compound	symmetry	system	functional	remark	surface formation energy [J/m²]
trigonal Ga2Sb2Te5	P-3m1, no. 164	(0001) surface plane	LDA	-	0.16
monoclinic Zr2Ni7	C2/m, no. 12	(20-1) surface plane, ISPIN = 1	r2SCAN	-	2.32
monoclinic Bi12CuIn3O28	C2, no. 5	(201) surface plane	r2SCAN	may be polar	0.68
hexagonal ThAl3	P63/mmc, no. 194	(30-31) surface plane	r2SCAN	-	1.31
hexagonal TbNiZn	P-62m, no. 189	(10-10) surface plane, ISPIN = 1	r2SCAN	-	1.39
trigonal Ti6O2N	P-31m, no. 162	(11-22) surface plane	r2SCAN	-	2.22
orthorhombic lanthanum cuprate	-	(131) surface plane	r2SCAN	-	1.10
VCr	Pm-3m	(111) surface, no spin	PBEsol	-	3.56
La17TiSn6O36	P1	(100) surface	r2SCAN	-	0.67
trirutile iron(II) tantalate	-	(101) surface plane	r2SCAN	-	1.25
rhombohedral Co4GaGe3	R3, no. 146	(11-23) surface plane	RPBE	-	1.31
triclinic Cd15Be8RuO24	P1, no. 1	(-131) surface plane	r2SCAN	-	0.85
Sb2TeSe2	R-3m	(0001) surface	r2SCAN+rVV10	-	0.16
AgGaTe2	I-42d	(102) surface	r2SCAN	-	0.31
rhombohedral KNaCl2	R-3m, no. 166	(10-17) surface plane	r2SCAN	-	0.26
Ba2CdP2	Cmc21	(150) surface	r2SCAN	-	0.63
orthorhombic LaHf3N5	Cmcm, no. 63	(001) surface plane	r2SCAN	-	1.59
cubic HfNi4Au	F-43m, no. 216	(110) surface plane, ISPIN = 1	PBEsol	-	2.52
hexagonal Ni2BiTe	P-6m2, no. 187	(11-22) surface plane, ISPIN = 1	RPBE	-	0.36
Zr3SiN	Cmcm	(130) surface	r2SCAN+rVV10	-	1.96
Ni3Sn4	C2/m	(510) surface, no spin	r2SCAN	-	1.05
orthorhombic Sc4O	Cmce, no. 64	(221) surface plane	r2SCAN	-	1.24
In2SbS	P4/mmm	(210) surface	r2SCAN+rVV10	-	0.47
cubic Ba2MgTeO6	Fm-3m, no. 225	(111) surface plane	r2SCAN+rVV10	may be polar	2.04